First-principles data

Crystal, System, Method, Remark, Binding energy to a neighbouring Pd vacancy (positive if they attract) [eV]
substitutional Zn on the Pd site in amorphous Pd₈₀Si₂₀, site average, RPBE on r2SCAN geometries, not checked against measurements; a learned potential made the glass; only 2 sites gave a value; sites were chosen for an easy hop of the host's atom, 0.00